Simulation summary

Compound & Symmetry & Case & Functional & Remark & Result \\
\hline
monoclinic molybdenum diphosphide & #6 & - & PBEsol & - & cell volume per atom 16 A^3/atom \\
Zr2Mo3C5 & P-6m2 & dilute Cu solute & r2SCAN & - & copper heat of solution 2.86 eV; Cu dissolution enthalpy under solute-saturated conditions 2.86 eV; relaxation volume of the Cu solute 9.2 Å³; excess of the dissolution enthalpy at saturation over its element-referenced value 0.00 eV \\
PdMo13S26 & R3 & - & HSE06+D3 & - & ρ 5.28 g/cm³; E$_{hull}$ (compound itself excluded from the hull) 37 meV per atom \\
orthorhombic Al2 Mn3 Si4 & #21 & - & r2SCAN & - & ρ 5.15 g/cm³; E$_{hull}$ (compound itself excluded from the hull) 93 meV per atom; energy of cohesion 4.15 eV atom⁻¹ \\
NiZr7Te14 & P-3 & - & r2SCAN & the magnetic order is undecided & max. atomic moment 0.87 μB; saturation magnetization 0.01 T; absolute spin polarisation at the Fermi level 35 %; magnetic energy difference ΔE = E$_{other}$ − E$_{FM}$ (lowest-energy other order) 3 meV per magnetic atom \\
BeGa2Si2O8 & I41/acd & - & r2SCAN & - & net magnetic moment μ 0.0 μB/atom \\
monoclinic Cd1 Cu2 Se1 Sn1 Te3 & #8 & - & r²SCANh & - & net magnetic moment μ 0.0 μB/atom \\
trigonal Au1 Ga2 Mg1 & #164 & - & r2SCAN & - & formation enthalpy -0.2 eV atom⁻¹ \\
orthorhombic nickel monoboride & #63 & (0 1 0) surface, sites: 2 & the study of adsorption in the RPA (on RPBE's orbitals and structures) & - & energy of on-top H relative to its most favourable other adsorption site in the random phase approximation -0.37 eV; E$_{top}$ − E$_{other}$ for CO (RPA, most favorable other site) -0.80 eV \\
rhombohedral Cu2 Pb13 Pd11 Zr13 & #146 & - & r2SCAN & - & formation enthalpy -0.6 eV atom⁻¹ \\
rhombohedral Cs1 Ga4 Pt3 & #166 & - & r²SCAN+rVV10 & - & K$_0$ 62 GPa \\
monoclinic Ir1 La2 O6 Sr1 & #14 & (1 1 1) surface & r2SCAN & may be polar & E$_{surf}$ 1.1 J m⁻² \\
rhombohedral Er1 Ga3 Pt6 & #167 & (0001) surface & r2SCAN & - & E$_{vac}$ − E$_F$ 4.9 eV \\
cubic Al1 Cu1 & #221 & neutral Cu-site vacancy & r²SCAN with the RPA's correction & - & V_Cu formation energy (RPA-corrected) 0.00 eV \\
AuCu3-type YPt$_3$ & - & - & r2SCAN & - & shear modulus G 76 GPa; Young's modulus 201 GPa \\
Pd3B2 & R-3c & (01-12) surface, slab: large & r2SCAN & - & ΔE_CO* (r2SCAN) -1.11 eV \\